When Na migration by the vacancy mechanism in Nb2N (P-31m) (on Nb's site, paired with a vacancy of Nb) is calculated with optB86b-vdW on r2SCAN geometries (remark: not checked against measurements), the binding energy of the solute–vacancy pair (positive values mean binding) is 0.39 eV.
We ran RPBE on r2SCAN geometries on vacancy-mediated migration of Bi in Al3Ni2 (P-3m1) (starting from Bi on Ni's site and a vacancy of Ni, whose lowest pair has Bi moved to Al's site) (remark: not checked against measurements; the host rearranges differently round the pair and the lone vacancy) and found that its binding energy of the solute–vacancy pair (positive values mean binding) is 1.97 eV.